Formula & System & Method & Remark & Ionization potential [eV] \\
\hline
ZrPtS₄ & ultrathin sheet, -2% uniaxial strain in its plane, at right angles to a shortest lattice vector & HSE06@PBE & - & 6.2 \\
InBr & sheet & HSE06@PBE & - & 5.3 \\
BO₂N & ultrathin sheet, -0.5% uniaxial strain in its plane, at right angles to a shortest lattice vector & PBEsol & doubtful & 7.5 \\
PbSnCl₄ & ultrathin sheet & PBE & - & 6.8 \\
ordered Bi₂S₁.₅Te₁.₅ & ultrathin sheet, +3% uniaxial strain in its plane, at right angles to a shortest lattice vector & LDA & doubtful & 5.6 \\
GaS & sheet & PBEsol & - & 6.3 \\
SnSe & ultrathin sheet & HSE03 & - & 4.2 \\
Bi2S3 & sheet, on the lattice of Bi2Se3 & PBE & - & 6.5 \\
BiIn₂SbTe₆ & ultrathin sheet, +1% uniaxial strain along a shortest lattice vector & PBE & doubtful & 5.2 \\
HfS₂ & ultrathin sheet & RPBE & - & 6.4 \\
ordered Sn₀.₇₅Ge₀.₂₅S₂ & ultrathin sheet, +3% uniaxial strain along a shortest lattice vector & PBEsol & - & 6.7 \\
WTe2 & sheet, +1.6% uniaxial strain in its plane, at right angles to a shortest lattice vector, other dimensions held & RPBE & - & 4.6 \\
Sn4S5Se3 & sheet, +0.5% uniaxial strain in its plane, at right angles to a shortest lattice vector & PW91 & doubtful & 6.2 \\
Bi₃GaSe₃Te₃ & ultrathin sheet, on the lattice of Bi3SbSe3Te3 & LDA & - & 5.7 \\
As₂SeS₂ & ultrathin sheet, +1% biaxial strain in its plane & PBE & - & 5.8 \\
ordered WSe₁.₅S₀.₅ & ultrathin sheet, +3% uniaxial strain along a shortest lattice vector & PBEsol & - & 5.3 \\